Computed values

[rev-vdW-DF2] MoOCl adsorbed on the (110) facet of tetragonal-phase MoSi2 terminated by molybdenum and silicon: d_min(Mo–Si), adsorbate Mo to surface Si = 2.37 Å, nearest-neighbour distance from adsorbate Mo to surface Mo = 2.84 Å, d_min(Cl–Mo), adsorbate Cl to surface Mo = 2.59 Å, d_min(O–Mo), adsorbate O to surface Mo = 2.08 Å, intramolecular Mo–Cl bond length of the adsorbed species = 2.40 Å, intramolecular Mo–O bond length of the adsorbed species = 1.81 Å